compound & system & method & remark & result \\
\hline
CHCO* → CHC* + O* on Ru(10$\bar{1}$1) & - & r2SCAN+rVV10//rev-vdW-DF2 & not checked against measurements & energy of reaction with all species adsorbed separately -0.98 eV \\
SiH$_{3}$Br* → SiH$_{3}$* + Br* on W(110) & - & rev-vdW-DF2 & not checked against measurements & energy of reaction with all species adsorbed separately -1.03 eV \\
*CH$_{3}$NCH → *CH$_{2}$NCH + *H on TaSi$_{2}$(10$\bar{1}$2) (Si-terminated) & - & RPBE//rev-vdW-DF2 & not checked against measurements; the surface itself rearranges & energy of reaction with all species adsorbed separately 0.11 eV \\
Si(111) covered by 1 ML F (one per top Si atom) & etch step (*Si)2SiF2 + H(g) → (*Si)SiHF2 + *Si• (H• breaking the Si-Si back bond; once the site has reacted with 1 F2), 1.15 nm² cell & HSE06-D3(BJ)//r2SCAN+rVV10 & not checked against measurements; an adsorbed atom starts beneath the surface & reaction energy ΔE$_{r}$ from the isolated reactants to the product -1.47 eV \\
surface step Al(CH3)2Cl* + TiI4* → Al(CH3)2ClI* + TiI3* on the aluminum-terminated (110) face of Al3Ti & - & rev-vdW-DF2 & this method puts whole depositions too far uphill; an adsorbate has partly split & energy of reaction with all species adsorbed separately -0.07 eV \\
the reaction CCHNCC* → CCHNC* + C* on Ni(111) & - & r2SCAN+rVV10//rev-vdW-DF2 & not checked against measurements & energy of reaction with all species adsorbed separately 0.44 eV \\
hydroxylated hexagonal La2O3(0001), with 10.0 OH per nm² & reaction O-H* + O-Hf(NMe2)3* → (O)2Hf(NMe2)2* + HNMe2 (later ligand exchange; following O-H* + Hf(NMe2)4 → O-Hf(NMe2)3* + HNMe2; the grafted Hf is bonded to one O and two OH of the surface), 1.20 nm² cell & HSE06-D3(BJ)//r2SCAN+rVV10 & not checked against measurements & overall reaction energy, products separated 0.25 eV; ΔE$_{r}$ to the adsorbed product state, prior to desorption -0.43 eV; desorption energy E$_{des}$ (gaseous product) 0.68 eV \\
a-Al$_{2}$O$_{3}$ slab with 7.2 surface OH per nm² & reaction [C5H9O2]* + MoCl5 → Cl* + [C5H9O2]MoCl4 at a full inhibitor layer of pivalic acid (bound by tBuCOOH + OH* → C5H9O2* + H2O; 3.6 per nm²), less one molecule per cell,, 1.11 nm² cell & optB88-vdW//r2SCAN+rVV10 & not checked against measurements; one patch of a glass that a learned potential made; the slab has a lower form & E(separated products) − E(separated reactants) 0.21 eV \\